Simulation summary

optB88-vdW gives an ultrathin sheet of WTaS4 (Cm) (2-layer-thick film) a DOS near EF (about ±0.2 eV) of 0.430 states/eV per atom. GGA-PBEsol gives SnPd2Li (Fm-3m) a DOS near EF (about ±0.2 eV) of 0.399 states/eV per atom and a mean Fermi speed of 8.628 10⁵ m/s. LDA gives a sheet of PbGeCTe (P3m1) (1 layer) a DOS near EF (about ±0.2 eV) of 0.213 states/eV per atom. LDA gives VSb2 (I4/mcm) a DOS near EF (about ±0.2 eV) of 0.850 states/eV per atom.